Simulation summary

Li2CrCl4 [C2/m] / r²SCAN+U / calculated Eg^dir: 1.66 eV
Bi6CoO8(SO4)2 [C2] / r²SCAN+U / calculated Eg^dir: 2.86 eV / calculated energy gap including spin-orbit interaction: 2.49 eV
MgFeGeO4 [Imma] / HSE06 / calculated Eg^dir: 2.58 eV
RbCuWS4 [P21/m] / HSE06 / calculated Eg^dir: 2.47 eV / calculated energy gap including spin-orbit interaction: 2.22 eV / calculated lowest direct energy gap with spin–orbit effects: 2.46 eV
triclinic Li5Mn2Fe3O10 [P-1] / r²SCAN+U / calculated Eg^dir: 1.65 eV
Ba2SrIn2As4 [C2/m] / GW (G0W0@r²SCAN) / calculated Eg^dir: 0.93 eV / Z factor at the valence band edge: 0.75 / Z(CBM): 0.77 / calculated energy gap including spin-orbit interaction: 0.85 eV / calculated lowest direct energy gap with spin–orbit effects: 0.92 eV
triclinic C16H19N2Sb [P-1] / HSE06 / calculated Eg^dir: 3.05 eV / calculated energy gap including spin-orbit interaction: 3.01 eV / calculated lowest direct energy gap with spin–orbit effects: 3.04 eV
monoclinic MnO(SeO4) [C2/c] / HSE06 / calculated Eg^dir: 1.97 eV
cubic Ba3SiO5 [P-43m] / GW (G0W0@r²SCAN) / calculated Eg^dir: 4.95 eV / Z factor at the valence band edge: 0.76 / Z(CBM): 0.86 / calculated energy gap including spin-orbit interaction: 4.93 eV / calculated lowest direct energy gap with spin–orbit effects: 4.93 eV
orthorhombic SrAg3F6 [Cmmm] / HSE06 / calculated Eg^dir: 1.43 eV
trigonal KSrPrBr6 [P-31c] / HSE06 (remark: 4f levels left out) / calculated Eg^dir: 5.46 eV
triclinic LiC5H3O2N4·2H2O [P1] / r²SCAN+rVV10 / calculated Eg^dir: 3.66 eV